Computed values

formula & space group & functional & result \\
\hline
Mo6CuTe6 & C2 & r2SCAN+rVV10 & 3d orbital population per Cu atom (occupied states) 9.8; centre of gravity of the occupied Cu 3d states with respect to the Fermi energy -2.44 eV; 4d orbital population per Mo atom (occupied states) 5.2; centre of gravity of the occupied Mo 4d states with respect to the Fermi energy -2.31 eV; 5s orbital population per Te atom (occupied states) 1.8; centre of gravity of the occupied Te 5s states with respect to the Fermi energy -11.17 eV \\
PuYS3 & Pnma & r2SCAN & 4d orbital population per Y atom (occupied states) 1.7; 6d orbital population per Pu atom (occupied states) 2.1; 5f orbital population per Pu atom (occupied states) 5.3; mean energy of the filled plutonium 5f states measured from the valence band edge -1.01 eV; 3p orbital population per S atom (occupied states) 4.6; mean energy of the filled sulfur 3p states measured from the valence band edge -3.06 eV \\
C18H14O2 & P-1 & r2SCAN with spin–orbit coupling & valence-band spin splitting 0.00 meV; valence-band spin-splitting coefficient α 0.00 eV Å; spin-splitting energy ΔE (CB) 0.00 meV; SOC-induced spin-splitting parameter α (conduction band) 0.00 eV Å \\
VTiNiS4 & Cm & r2SCAN shifted to the HSE06 gap & index of refraction at 19° to the b-axis for a wavelength of 589 nm 3.56; refractive index at 589 nm at 21° to the c axis 3.72; refractive index at 589 nm nearly normal to the bc plane 3.88 \\
Cu3O2H2F4 & P2_1/c & r2SCAN & C11 102 GPa; C12 37.7 GPa; C13 46.5 GPa; C22 83.8 GPa; C23 61.3 GPa; C33 153 GPa \\
YPd4As2 & P42/mnm & r2SCAN & V/N 17.1 Å³ per atom \\
AlGaMn2 & P4/mmm & r2SCAN & DOS at the Fermi level 0.33 per eV per atom \\
C3H2N2O3 & P2_1/c & HSE06 & calculated smallest valence-to-conduction band separation at the same k-point 4.52 eV; calculated band gap with SOC 4.32 eV \\
IrGaCaO6 & P-31c & r2SCAN & Ca-site Vzz -1.27 ×10²¹ V/m²; Ca quadrupolar asymmetry parameter ηQ 0.59; unsigned quadrupole coupling constant (QCC) of Ca 1.26 MHz; highest-frequency Ca NQR line 0.259 MHz; Ga-site Vzz 1.89 ×10²¹ V/m²; Ga quadrupolar asymmetry parameter ηQ 0.58 \\
Mg3NiRh2Zn3 & P-62m & r2SCAN & Ni–Zn nearest-neighbor distance 2.51 Å; Rh–Zn nearest-neighbor distance 2.61 Å; Mg–Rh nearest-neighbor distance 2.69 Å \\
In3PdSr3 & C2/m & r2SCAN & V/N 31.3 Å³ per atom \\
Ga2Ni9Ti & P4/mmm & r2SCAN & modulus of rigidity 96.5 GPa; modulus of elasticity in tension 251 GPa; ν 0.30; mass per unit volume 8.87 g/cm³; bulk modulus −V(∂P/∂V) 207 GPa; universal anisotropy 0.80 \\
Ir2B & P6_3/mmc & r2SCAN & small-sphere absorption in water over the 400–700 nm range 14 μm²/μm³; small-sphere absorption in water over the 700–1350 nm range 4.8 μm²/μm³ \\
WVCrO6 & P-31c & HSE06 & calculated VBM–CBM gap 2.05 eV \\
Sn4PtSr & Cmcm & r2SCAN & DOS at the Fermi level 0.43 per eV per atom \\
YOBr & P4/nmm & r2SCAN & r2SCAN Eg w/o SOC 4.96 eV \\
NaGaTe2 & I4/mcm & r2SCAN+rVV10 shifted to the HSE06 gap & index of refraction at 589 nm for light polarized perpendicular to the c-axis 3.31; index of refraction along c at a wavelength of 589 nm 3.68 \\
RhYbSr3O6 & R-3c & r2SCAN shifted to the HSE06 gap & optical absorption edge at 1 μm⁻¹ (direct transitions only) 3.64 eV; calculated blueshift of the absorption onset from the bandgap 0.01 eV; optical absorption edge at 10 μm⁻¹ (direct transitions only) 3.82 eV; direct optical absorption coefficient α at λ = 589 nm 0.00 per μm; ideal solar cell efficiency for a 0.5 μm thick absorber with direct absorption only 0.7 % \\
Fe2NiRh & I4/mmm & r2SCAN & free-carrier plasma energy without interband screening 6.16 eV; minimum principal-axis bare plasma energy ħω_p,min 6.03 eV; solar-weighted absorptance of an optically thick sample 38 %; visible light transmission (VLT) through a 10 nm film 16 %; hyperbolic spectral bandwidth Δ(ħω) 0.00 eV; mean imaginary part of the interband dielectric function from 800 to 2500 nm 21 \\
Mo4Lu2O15 & P2_1/c & r2SCAN shifted to the HSE06 gap & refractive index at 589 nm at 45° to the c axis 2.01; refractive index nb at 589 nm 2.08; 589 nm refractive index along an indicatrix axis inclined at 30° to a 2.08 \\
La2Rh3Bi5 & Cmc21 & HSE06 & calculated VBM–CBM gap 0.00 eV \\
Ta2AgSe2S4 & C2/m & HSE06 & calculated VBM–CBM gap 0.00 eV \\
IrNaH2Cl8 & C2/m & HSE06 & calculated smallest valence-to-conduction band separation at the same k-point 1.29 eV \\
K3TlPd3O8 & C2/m & r2SCAN & average QTAIM charge of K 0.84 e; average QTAIM charge of Tl 1.40 e; average QTAIM charge of Pd 1.28 e; average QTAIM charge of O -0.97 e \\
BaRb2P2O7 & R32 & r2SCAN with spin–orbit coupling & valence-band spin splitting 0.00 meV; spin-splitting energy ΔE (CB) 0.00 meV \\
Hf2PS & R3m & r2SCAN & lightness (L*) 83; a* value -4; b* (CIELAB color) 17; CIELAB chroma C* 18 \\
VSr2O4 & P2_1/c & r2SCAN+U & separation of the two highest valence bands in the VBM spin channel 0.00 eV \\
C15H18ClNO4S & P2_1 & r2SCAN+rVV10 & average electron effective mass 9.60 m_0 \\
Mg8In2Ga & C2/m & r2SCAN & lightness (L*) 94; a* value 0.00; b* (CIELAB color) 0.00; CIELAB chroma C* 0.00 \\
ximengite (BiPO4) & - & r2SCAN shifted to the HSE06 gap & index of refraction at 589 nm for light polarized perpendicular to the c-axis 1.84; index of refraction along c at a wavelength of 589 nm 1.90 \\
Rh4Sc3Si4 & Immm & r2SCAN & C11 231 GPa; C12 128 GPa; C13 126 GPa; C22 298 GPa; C23 99.5 GPa; C33 309 GPa \\
AlFeMgO4 & Imma & r2SCAN+U & average electron effective mass 22.00 m_0 \\